DFT results

Crystal, Case, Functional, Remark, Initial-state O 1s binding-energy shift (relative to its element's mean in the defect-free film) [eV], Initial-state O 1s binding-energy shift (relative to the same atom without the defect) [eV]
InGaZnO4 in the amorphous phase, "O atom (bonded to 1 In and 3 Zn; 3.80 Å from the defect) at an O vacancy (charge 0; the missing O was bonded to 3 In and 1 Ga; nearest metals In at 1.8 Å, In at 2.0 Å, In at 2.2 Å, Ga at 2.4 Å and Ga at 3.3 Å)", DFT-r2SCAN, not checked against measurements; a learned potential made the glass; with the core hole its sign may differ, -0.14, -0.23